Task: estimate the rMS-RPBEl result for a nickel atom occupying a tin lattice site (NiSn) in chalcopyrite ZnSnAs2 (1 in 8) (remark: doubtful: it includes the strain energy of another functional's geometry).
Answer: substitution energy 1.40 eV

Task: estimate the HSE06 result for a neutral Pd vacancy (site 1 of 3) in SrPd12 in Immm (26-atom cell).
Answer: D(E) averaged from about 0.4 eV below to about 0.4 eV above E_F 0.930 states/eV per atom

Q: What does r²SCAN give for the neutral iridium vacancy (Vac_{Ir}) (site 3 of 4) in V2Ir9Cu in P4/mmm, No. 123 (48-atom cell)?
A: The D(E) averaged from about 0.4 eV below to about 0.4 eV above E_F is 0.775 states/eV per atom.

Task: estimate the PBEsol result for Lu3InS2O4 in P1, No. 1 (remark: doubtful).
Answer: m_h* (harmonic average over directions) 2.305 m0

Q: What does r2SCAN+rVV10 give for the (11-20) face of CoCuSn4 in R-3m, No. 166 (8.8 Å film)?
A: The vacuum work function is 4.41 eV.

Task: estimate the r²SCAN result for In3PAsSb in Pmm2.
Answer: a 4.381 Å, lattice parameter b 4.382 Å and c-axis lattice parameter 18.53 Å

Task: estimate the rVV10 result for a sheet of SnGeTe2 in Pmc21, No. 26 (2 layers) (remark: doubtful: the cells may differ in a second way, such as a distortion that only some of them made, so their differences needn't come from the stated change).
Answer: energy of cleavage 0.50 J/m^2

Task: estimate the HSE06 result for a zirconium atom occupying a titanium lattice site (ZrTi) (12-fold site) in Ti4Ga2AlGe5 in C2, No. 5 (1 in 16).
Answer: D(E) averaged from about 0.4 eV below to about 0.4 eV above E_F 0.354 states/eV per atom